First-principles data

formula; case; method; shortest bond from adsorbate Hf to surface W [Å]; shortest bond from adsorbate Cl to surface W [Å]; largest change in Hf-Cl bond length on adsorption [Å]
W(110) with adsorbed HfCl₄ and no other surface species or termination layer; molecular adsorbate, areal density 0.88 nm⁻²; r2SCAN+rVV10; 2.76; 2.51; 0.232